First-principles data

antiperovskite Sr3BiN(110) on a cubic ZrO2(110) substrate by r2SCAN+rVV10 → interfacial work of separation 0.94 J/m^2, shortest distance across the interface 2.45 Å, interfacial dipole -0.48 eV
hexagonal WS2(0001) on a benitoite-type BaTiSi3O9(0001) substrate by r2SCAN+rVV10 → interfacial work of separation 0.33 J/m^2, shortest distance across the interface 3.01 Å, interfacial dipole -0.31 eV
Pm-3m ThRh3(100) on F-43m ScPtSb(100) by r2SCAN+rVV10 (remark: this method failed a lab check: work of separation) → interfacial work of separation 3.38 J/m^2
W-terminated W2B(001)/Rh(111) interface by r2SCAN+rVV10 (remark: this method failed its lab check) → interfacial work of separation 6.26 J/m^2, interfacial work of adhesion (bounded above by 2γ of the metal) 5.34 J/m^2, contact angle 0 deg
Pnma Ni2Si(101) on Pa-3 PdAs2(111) by r2SCAN+rVV10 → interfacial work of separation 2.63 J/m^2, shortest distance across the interface 2.28 Å, CPD 0.45 eV
Fm-3m RbI(100) on P21 HfZrO4(001) [ferroelectric hafnia (100)] by r2SCAN+rVV10 → interfacial work of separation 0.44 J/m^2, shortest distance across the interface 2.99 Å, interfacial dipole -1.53 eV
β-Zr2N2S(10-10) on a hexagonal CdSe(10-10) substrate by r2SCAN+rVV10 → interfacial work of separation 0.46 J/m^2, shortest distance across the interface 2.80 Å, interfacial dipole 0.18 eV
orthorhombic Ni3B(001) on a tetragonal Cr5B3(112) substrate by r2SCAN+rVV10 → interfacial work of separation 5.28 J/m^2, shortest distance across the interface 1.93 Å, CPD 0.16 eV
tetragonal LaOF(100) on a ferroelectric orthorhombic HfO2(110) substrate by r2SCAN+rVV10 → interfacial work of separation 1.73 J/m^2, shortest distance across the interface 2.05 Å, interfacial dipole -1.47 eV
Im-3m Nb(110) on Fm-3m Co(111) by r2SCAN+rVV10 → interfacial work of separation 4.78 J/m^2, shortest distance across the interface 2.45 Å, CPD -0.61 eV
Im-3m W(100) on P21/m Zn3Mo2O9(10-2) by r2SCAN+rVV10 (remark: this method failed a lab check: work of separation) → interfacial work of separation 2.74 J/m^2
cubic HfRu(100) on a monoclinic Al2O3(100) substrate by r2SCAN+rVV10 (remark: this method failed a lab check: work of separation) → interfacial work of separation 1.25 J/m^2
R-3m Sb(0001) on Cmce Ga(100) by r2SCAN+rVV10 → interfacial work of separation 0.63 J/m^2, shortest distance across the interface 2.96 Å, CPD 0.02 eV
γ′-Cu3Al(001) on a monoclinic Pd5B2(100) substrate by r2SCAN+rVV10 → interfacial work of separation 3.16 J/m^2, shortest distance across the interface 2.39 Å, CPD -0.46 eV
fluorite-type HgF2(110) on a cubic ZnS(110) substrate by r2SCAN+rVV10 → interfacial work of separation 1.37 J/m^2, shortest distance across the interface 1.93 Å, interfacial dipole -0.63 eV
δ-NbN(100) on a cubic Ag3PO4(100) substrate by r2SCAN+rVV10 (remark: this method failed a lab check: work of separation) → interfacial work of separation 2.06 J/m^2
orthorhombic AuSn4(110) on a cubic ZnSe(110) substrate by r2SCAN+rVV10 (remark: this method failed a lab check: work of separation) → interfacial work of separation 0.44 J/m^2
rhombohedral As(0001) on a cubic PrB6(111) substrate by r2SCAN+rVV10 → interfacial work of separation 0.59 J/m^2, shortest distance across the interface 2.21 Å, CPD 0.52 eV
tetragonal TiAl3(112) on a tetragonal Pd4Se(001) substrate by r2SCAN+rVV10 → interfacial work of separation 4.39 J/m^2, shortest distance across the interface 2.40 Å, CPD -0.60 eV
tetragonal Ni3P(110) on a tetragonal AgAlSe2(101) substrate by r2SCAN+rVV10 (remark: this method failed a lab check: work of separation) → interfacial work of separation 1.07 J/m^2
P3121 BaZnO2(10-10) on P3m1 CuScS2(11-20) by r2SCAN+rVV10 → interfacial work of separation 2.15 J/m^2, shortest distance across the interface 1.91 Å, interfacial dipole -0.80 eV
LiYF4(112)/Be(0001) interface by r2SCAN+rVV10 (remark: this method failed a lab check: a work of adhesion's change between two substrates) → interfacial work of separation 0.34 J/m^2, interfacial work of adhesion (bounded above by 2γ of the metal) 0.34 J/m^2, contact angle 146 deg
Pt(001) on BN(0001) (layered boron nitride structure) by r2SCAN+rVV10 (remark: this method failed its lab check) → interfacial work of separation 0.58 J/m^2, interfacial work of adhesion (bounded above by 2γ of the metal) 0.58 J/m^2, contact angle 140 deg
K(110) on LaOCl(001) (matlockite structure) by r2SCAN+rVV10 (remark: this method failed a lab check: a work of adhesion's change between two substrates) → interfacial work of separation 0.23 J/m^2, interfacial work of adhesion (bounded above by 2γ of the metal) 0.23 J/m^2, contact angle 43 deg